Simulation summary

compound & space group & theory & result \\
\hline
TaTcSi & Pnma & PBE & net magnetic moment μ 0.00 μ_B/atom \\
Sc2CCl2 & R-3m & r²SCAN+rVV10 & mean atomic volume 18.0 Å³ per atom \\
Rb2K4S3 & Ama2, No. 40 & r2SCAN & net magnetic moment μ 0.00 μ_B/atom \\
Ti7O9 & C2/m & r2SCAN & mean atomic volume 10.2 Å³ per atom \\
NiBe2B2 & P4/mbm, No. 127 & PBE & mass density 4.23 g/cm^3; ΔE vs. competing phases 147 meV atom⁻¹; E_coh 5.01 eV atom⁻¹; density of states at the Fermi level 0.21 per eV per atom \\
NbI3Br & P2_1/c, No. 14 & HSE06 & theoretical electronic band gap 1.26 eV \\
ZnBe3ReN5 & Cc, No. 9 & DD-r²SCANH with spin-orbit coupling & theoretical electronic band gap 2.21 eV \\
CrVSiN4 & Imma, No. 74 & r2SCAN & maximum local moment m_max 2.00 Bohr magnetons; saturation magnetization 0.00 T; abs((N_↑ − N_↓)/(N_↑ + N_↓)) at E_F 0.0 %; FM stabilisation energy against the most favourable competing order -64 meV per magnetic atom \\
La2Ta2O7Br2 & C2/m, No. 12 & HSE06 & formation energy per atom -3.03 eV atom⁻¹ \\
VIrBe2 & F-43m, No. 216 & r2SCAN & net magnetic moment μ 0.00 μ_B/atom \\
CPNBr2 & P2_1, No. 4 & r²SCAN+D4 & mass density 2.78 g/cm^3 \\
Bi2VO5 & I4mm, No. 107 & r²SCAN+U+rVV10 & mean atomic volume 13.8 Å³ per atom \\